Calculated properties

Task: estimate the rev-vdW-DF2 result for the reaction Al(CH3)3* → Al(CH3)2* + CH3* on Al/Ni-terminated NiAl(110) precovered with 0.6 iPr-amd per nm² (1.64 nm² cell, iPr-amd: N,N'-diisopropylacetamidinate).
Answer: Al-C separation at the saddle point for the dissociating bond 3.01 Å, modulus of the imaginary harmonic frequency of the transition structure on a rigid slab 33 cm-1, net Bader charge of the adsorbate at the transition state 0.09 e and zero-point energy contribution to the forward activation barrier -0.03 eV

Task: estimate the rev-vdW-DF2 result for the reaction Al(EtCp)(CH3)2* → Al(CH3)2* + (EtCp)* on Al/Ir-terminated IrAl(110).
Answer: Al-C separation at the saddle point for the dissociating bond 2.88 Å, modulus of the imaginary harmonic frequency of the transition structure on a rigid slab 36 cm-1, net Bader charge of the adsorbate at the transition state -0.22 e and zero-point energy contribution to the forward activation barrier -0.05 eV

Task: estimate the rev-vdW-DF2 result for AlH₂(CH₃)* → AlH₂* + CH₃* on Al-terminated Al₃Ti(110).
Answer: Al-C separation at the saddle point for the dissociating bond 2.27 Å, modulus of the imaginary harmonic frequency of the transition structure on a rigid slab 82 cm-1, net Bader charge of the adsorbate at the transition state -1.03 e and zero-point energy contribution to the forward activation barrier -0.05 eV

Q: What does rev-vdW-DF2 give for CH₃CH(CH₂)CH₃ ligand loss from Al(CH₃CH(CH₂)CH₃)(Me-amd)* to give Al(Me-amd)* and CH₃CH(CH₂)CH₃* on the Al/Rh termination of RhAl(110) (Me-amd: N,N'-dimethylacetamidinate)?
A: The Al-C separation at the saddle point for the dissociating bond is 2.62 Å, the modulus of the imaginary harmonic frequency of the transition structure on a rigid slab is 53 cm-1, the net Bader charge of the adsorbate at the transition state is 0.91 e and the zero-point energy contribution to the forward activation barrier is -0.01 eV.